DFT results

Calculations on the post-reaction complex of the ligand exchange WO2Cl2 + Zn(C2H5)2 → WO2(C2H5)Cl + Zn(C2H5)Cl in the gas phase (2S+1 = 1) with ωB97M-V//ωB97X-D3(BJ) (remark: not checked against measurements) yield a 298 K enthalpy referenced to the isolated reactants of -114.6 kJ/mol.
Calculations on Zn/Si co-substituted AlN in the layered hexagonal phase, kept flat, with cation-site fractions of 4.17% and 4.17%, respectively (zero stress, one Al44Zn2Si2N48 special quasirandom structure (SQS)) with DFT (LDA) (remark: not checked against measurements) yield a total energy relative to the wurtzite structure of 212.2 meV per formula unit.
With DFT-PBEsol, we obtain for a Cl_i center in NbSi2 [P6222] (remark: not checked against measurements; a host atom left its site as it relaxed) a relative formation energy of Cl (most stable site = 0) under extreme Nb-rich conditions, at which a native defect forms at no energy cost of 4.72 eV, a relative formation energy of Cl (most stable site = 0) under extreme Si-rich conditions, at which a native defect forms at no energy cost of 3.69 eV and a ΔE_f relative to the most stable Cl site (midpoint chemical potentials) of 3.63 eV.
With transition-state theory on rev-vdW-DF2//r2SCAN+rVV10, we obtain for the reaction O-H* + Hf(OiPr)4 → O-Hf(OiPr)3* + iPrOH (Hf(OiPr)4 = tetraisopropoxohafnium) at a full inhibitor layer of bis(dimethylamino)dimethylsilane (bound by SiMe2(NMe2)2 + H* → SiC4H12N* + C2H7N; 2.1 per nm²) on amorphous SiO2 with 4.1 OH per 100 Å² of surface (1.45 nm² surface unit cell, gas-phase pressure of 10 Pa) (remark: not checked against measurements; an unconfirmed saddle; one patch of a glass that a learned potential made; the slab has a lower form; with estimated vibrations) an Arrhenius activation energy referenced to the adsorbed state at 250 °C of 0.99 eV, a base-10 logarithm of the unimolecular rate constant from the adsorbed state in s⁻¹ at 250 °C of 3.6, a log k_b (base 10, backward reaction, s⁻¹) at 250 °C of 7.0 and a log10 of the fraction of impinging molecules that react at 250 °C of -10.1.
Calculations on the reaction TiOBr(g) + e⁻ → TiO(g) + Br⁻(g) with PBE0-D3(BJ)//ωB97X-D3(BJ) (remark: not checked against measurements) yield a thermochemical threshold at 0 K of 0.67 eV.
With LAK ΔSCF on r2SCAN geometries, we obtain for an Al atom (bonded to 8 Ti at 2.75 to 3.11 Å and 2 Hf at 3.01 to 3.22 Å; in the electrode's outer plane) in a stack of amorphous HfO2 between Ti3AlC(001) electrodes (remark: atoms' shifts narrowly missed their lab check; one small model of the interface; the stack's own moments are left out; the frozen core made Al's shifts 12% off in test molecules) an Al 2p binding energy shift relative to the average peak position in the electrode interior of -0.28 eV.
With transition-state theory on ωB97M-V//r2SCAN+rVV10, we obtain for the reaction N-H* + Hf(NO3)4 → N-Hf(NO3)3* + HNO3 on AlN(0001) with a mixed 3:1 NH2:NH3 termination, one group on every top Al atom (1.00 nm² surface unit cell, gas-phase pressure of 10 Pa) (remark: r2SCAN+rVV10 missed its lab check on sticking probabilities; a higher saddle may lie on the way; an upper limit; the adsorbed molecule has a nearly broken bond; the polar slab has an unscreened field) a base-10 logarithm of the per-site net rate in s⁻¹ at 150 °C, assuming no competing reactions of -16.1, a base-10 logarithm of the per-site net rate in s⁻¹ at 250 °C, assuming no competing reactions of -13.5, a base-10 logarithm of the per-site net rate in s⁻¹ at 350 °C, assuming no competing reactions of -11.7 and a base-10 logarithm of the per-site net rate in s⁻¹ at 450 °C, assuming no competing reactions of -10.4.
Calculations on monoclinic (P21/c) Hf0.5Zr0.5O2 with Gd on 6.25% of the cation sites and F on 3.12% of the anion sites (stress-free, one quasi-random Hf15Zr15Gd2O62F2 cell) with DFT (r2SCAN) (remark: not checked against measurements) yield a direction-averaged optical permittivity of 4.60.
With optB88-vdW//r2SCAN+rVV10, we obtain for the reaction CCTBA → Co2(CO)5(C6H10)* + CO* (CCTBA = dicobalt hexacarbonyl tert-butylacetylene) on bare Ru(0001) (1.01 nm² cell) (remark: r2SCAN+rVV10 missed its lab check on barriers; a lower path may exist; the adsorbed molecule has a nearly broken bond) an E_a from the adsorbed state of 0.33 eV.
Calculations on scandium-doped HfO2 in the polar Pca2_1 phase, Sc on 12.5% of cation sites with compensating V_O on 3.12% of O sites ((111) thin film under -2% biaxial strain, one quasirandom Hf28Sc4O62 supercell) with r2SCAN+rVV10 yield a crystal density of 9.861 g/cc and an effective polar-mode frequency of 307 cm^-1.
With r2SCAN+rVV10, we obtain for the etch step *Ga + *OH + HF(g) → *Ga-F + H2O(g) (HF turning OH into H2O) on hydroxylated β-Ga2O3(010), with 5.8 terminal OH and 5.8 bridging OH per nm² (in-plane cell area of 1.37 nm²) a length of the newly formed Ga–F bond in the product of 1.81 Å.
Calculations on an In atom (bonded to 5 O; 3.89 Å from the defect) at interstitial H (charge -1; as H on metal; nearest metals Zn at 1.7 Å, In at 1.8 Å, Zn at 2.9 Å, Ga at 3.2 Å and In at 3.4 Å) in amorphous InGaZnO4 (cooled at 270 K/ps) with DFT (r2SCAN) (remark: not checked against measurements; a learned potential made the glass; usually not the lowest form at this charge; includes a lasting rearrangement of the glass; without the cell's charged background, about 0.2 eV higher per unit of positive charge; with the core hole its sign may differ) yield an initial-state indium 1s core-electron binding energy minus its mean value in the film without defects of -0.21 eV and an initial-state contribution to the In 1s binding energy shift, referenced to the same atom with no defect present of -0.69 eV.
With r2SCAN+rVV10, we obtain for the reaction Y-O + H2O → Y-OH + H-O of one molecule with one Y-O bond in non-crystalline Y2O3 (at one 2.49 Å bond picked as typical, with the attacked Y bonded to 5 O, and the leaving O to 4 Y at angles of 102°, 114° and 115° to the bond, before the molecule comes) (remark: a learned potential made the glass) a Bader effective charge of the Y being attacked of 2.18 e and a leaving O Bader charge of -1.48 e.
Calculations on the reaction HF(g) → F(surface) + 1/2 H2(g) on TiN(100) surface carrying 1.4 adsorbed fluorine atoms per nm², with no adsorbates beforehand (cell area 0.71 nm²) with RPBE//r2SCAN+rVV10 (remark: not checked against measurements) yield a mean energy change of the reaction on going from zero to this coverage of -1.44 eV.
With HSE06-D3(BJ)//r2SCAN+rVV10, we obtain for the reaction [C2H5O]* + MoO2Cl2 → Cl* + [C2H5O]MoO2Cl at a full inhibitor layer of ethanol (bound by EtOH + OH* → C2H5O* + H2O; 4.7 per nm²), less one molecule per cell, on amorphous Ta2O5 with 4.7 OH per nm² (1.27 nm² cell) (remark: not checked against measurements; one patch of a glass that a learned potential made; the slab has a lower form) an energy of the separated products relative to the separated reactants of 0.15 eV.
With a collision-limit estimate on ωB97M(2)//PBE0-D3(BJ), we obtain for the gas-phase reaction WCl(NMe2)5 → WCl(NMe2)4 + NMe2 (remark: not checked against measurements) an upper limit of log10 k∞ (k∞ in s⁻¹) at 200 °C of -2.3, an upper limit of log10 k∞ (k∞ in s⁻¹) at 300 °C of 1.7 and an upper limit of log10 k∞ (k∞ in s⁻¹) at 400 °C of 4.6.
Calculations on RhO(CH2CHCH2)(ads) on Rh(111) with RPBE//rev-vdW-DF2 (remark: the same calculation in rev-vdW-DF2 missed its lab check) yield a formation energy w.r.t. Rh(s) + CH4(g) + H2O(g) + H2(g) of 4.49 eV.
Calculations on the anatase polymorph of TiO2 doped substitutionally with 1 Gd (for Ti) and interstitially with 1 H per 8 formula units (relaxed to zero stress, lowest-energy configuration sampled, SG P1) with r2SCAN+rVV10 (remark: not checked against measurements) yield an average bond length at the Ti sites of 1.940 Å, a shortest nearest-neighbour bond length at Ti sites of 1.837 Å, an effective coordination number (ECN) of titanium of 5.7, a maximum Ti displacement from the ideal position of 0.30 Å, an average bond length at the Gd sites of 2.246 Å and a shortest nearest-neighbour bond length at Gd sites of 2.154 Å.
With r2SCAN+rVV10//rev-vdW-DF2, we obtain for the reaction Ir(MeCp)(cod)* → Ir(cyclo[CCH2CH2CHCHCH2CH2CH])(MeCp)* + H* on Ir(111) precovered with 0.6 (MeCp) per nm² (1.61 nm² cell, cod: 1,5-cyclooctadiene) (remark: the same calculation in rev-vdW-DF2 missed its lab check on clean surfaces' barriers; it binds differently on the clean surface; the clean surface's value is doubtful) a ΔE_TS relative to the clean surface (gas-phase reference for both) of 0.39 eV.
With r2SCAN-D4//ωB97X-D3(BJ), we obtain for the gas-phase dissociation SiH2Et → SiH2 + C2H5 (remark: not checked against measurements) a bond dissociation energy at 0 K of 2.71 eV.
With detailed balance with unit sticking on RPBE//rev-vdW-DF2, we obtain for MoCl3 on the Mo/Si-terminated (110) surface of tetragonal MoSi2 (remark: the same calculation in rev-vdW-DF2 missed its lab check on binding energies) a log10 of the desorption rate constant in s⁻¹ at 200 °C of -14.0, a log10 of the desorption rate constant in s⁻¹ at 300 °C of -8.4 and a log10 of the desorption rate constant in s⁻¹ at 400 °C of -4.6.
Calculations on a freestanding (001)-oriented tetragonal ZrO2 (P42/nmc) thin film with a thickness of 6 cation layers (hkl for a 3.6 × 3.6 × 5.2 Å cell, surface substitution of 1 × (2 N for 3 O) per 26 Å² cell per side) with PBEsol on r2SCAN+rVV10 geometries (remark: not checked against measurements; it may have no barrier to the lower form; only metastable) yield a surface formation energy (mean of both faces, relative to the crystal and free NH3 and H2O at 0 K) of 4.80 J/m², a formation energy relative to bulk monoclinic P21/c and gas-phase NH3 and H2O at 0 K of 1369.9 meV per cation, an E_sub per 2 N replacing 3 O (bare film reference, NH3 source, H2O by-product, negative if favorable) of 5.563 eV and a vacuum-level difference ΔE_vac between the two sides (absolute value) of 0.01 eV.
With DFT (r2SCAN), we obtain for the complex stacking fault on (1 1 1) with displacement vector 1/6[1 1 -2] in L12 Al3Li an area-normalized excess volume of 0.02 Å, a nearest-neighbor Li-Li distance (shortest) of 2.86 Å, a smallest distance between an lithium atom and any aluminum atom of 2.80 Å and a nearest-neighbor Al-Al distance (shortest) of 2.80 Å.
Calculations on Si–H bond cleavage in the silicon cluster model Si(SiH3)3-H by H2F3⁻ in aqueous solution (3 additional explicit H₂O, etchant at 1 mol L⁻¹, associative reaction path) with r2SCAN-D4/SMD//B3LYP-D4 (remark: this method missed its lab check) yield a maximum Gibbs energy rise from the reactants or any minimum to a later transition state at 25 °C of 73.3 kJ/mol and a log10 k (Eyring, per bond, k in s⁻¹, 25 °C, 1 M etchant) of 0.0.